| formula | space group | case | functional | remark | result | experimental value |
|---|---|---|---|---|---|---|
| AlB3P2Sb2 | Cmm2 | substitutional silicon on the phosphorus site, 1 in every 8 substituted | MACE-MPA-0 (machine-learned potential) | - | substitution energy 0.8 eV | - |
| w-BN | P63mc | (11-20) surface, 7.6 Å film | DFT-PBE | doubtful: it includes the strain energy of another functional's geometry | surface energy 2.4 J/m² | - |
| InGaAlP3 | P3m1 | (11-20) surface, 7.9 Å film | HSE06@PBE | - | ionization potential 5.9 eV | - |
| MoReS2Te2(110) surface | Imm2 | 10.0 Å thin film | PET-OMAD-S (machine-learned potential) | - | surface energy 0.6 J/m² | - |
| LiScS2 | R-3m | P substituting for S, 1 in 26 | DFT-PBEsol | - | lattice constant a 3.651 Å; lattice constant c 17.96 Å; mean distance from the doped site to its 6 nearest neighbours 2.587 Å; change in volume per atom 0.066 % | - |
| TiNbSi4(110) surface | F222 | 8.3 Å thin film | DFT-PBE | - | density of states within about 0.2 eV of the Fermi level 0.459 states/eV per atom | - |
| orthorhombic MgGeN2(100) surface | - | 11.0 Å thin film | DFT-PBEsol | - | ionization potential 4.9 eV | - |
| PdSe2(001) surface | Pa-3 | 6.2 Å thin film | DFT-r2SCAN | - | mean distance to the nearest neighbour 2.468 Å; distance between the film's outermost nuclei 4.791 Å; shortest distance between two atoms 2.435 Å | - |
| KIn4(100) surface | I4/mmm | 4.9 Å thin film | DFT-PBE | doubtful | density of states within about 0.2 eV of the Fermi level 0.472 states/eV per atom | - |
| ordered Cs0.5K1.5Ag2TiTe4 | Amm2 | - | DFT-r2SCAN | - | formation energy -0.8 eV per atom | - |
| GeSi4C | Imm2 | - | DFT-PBEsol | - | lattice constant a 3.583 Å; lattice constant b 3.650 Å; lattice constant c 15.55 Å | - |
| TaSnSe4 | P-3m1 | Sb substituting for Ta, 1 in 4 | PET-OMat-S (machine-learned potential) | doubtful: it includes the strain energy of another functional's geometry | substitution energy 1.2 eV | - |
| Sr2TiSnO6 | I4/m | (100) surface, 11.2 Å film | SevenNet-0+D3(BJ) (machine-learned potential) | - | surface energy 1.3 J/m² | - |
| Pd3PtTe4 | P-3m1 | (10-10) surface, 3.6 Å film | SevenNet-0 (machine-learned potential) | - | surface energy 0.2 J/m² | - |
| TiNbMo2(010) surface | Imm2 | 4.4 Å thin film | DFT-PBEsol | - | density of states within about 0.2 eV of the Fermi level 1.289 states/eV per atom | - |
| ordered In0.5Ga0.5P0.75As0.25 | Pmm2 | - | DFT-r2SCAN | - | highest zone-centre vibration of the computed cell 348.5 cm⁻¹ | - |
| Li4Ag2InBi(11-20) surface | R3m | 7.0 Å thin film | DFT-PBEsol | - | density of states within about 0.2 eV of the Fermi level 0.293 states/eV per atom | - |
| Bi2Te3 | R-3m | 2D sheet, thickness of 3 layers | r²SCAN+D3(BJ) | - | electron affinity 4.4 eV | Bi2Te3 (R-3m): electron affinity = 5.2 eV |
| OsSe2(001) surface | Pa-3 | 11.9 Å thin film | DFT-r2SCAN | doubtful: it includes the strain energy of another functional's geometry | surface energy 1.2 J/m² | - |
| AlAsN2O(010) surface | Cc | 5.8 Å thin film | SevenNet-0 (machine-learned potential) | - | surface energy 1.5 J/m² | - |
| rutile (TiO2) | - | (100) facet, 6.9 Å thin film | DFT-PBEsol | - | surface energy 0.9 J/m² | TiO2 (rutile, P42/mnm): mean surface energy = 2.2 J/m² (calorimetry) |
| CuCrS2 | R3m | (11-20) surface, 3.5 Å film | DFT-PBE | - | largest spin moment on one atom 2.756 μB | - |
| ScZrGa2Ge2(010) surface | Amm2 | 9.7 Å thin film | DFT (LDA) | - | work function 4.3 eV | - |
| Ga2AlPAs2 | Cm | - | DFT-r2SCAN | - | lattice constant a 13.12 Å; lattice constant b 3.959 Å; lattice constant c 5.597 Å; density 4.383 g/cm³; mean distance to the nearest neighbour 2.395 Å; β of the conventional cell 115.2 ° | - |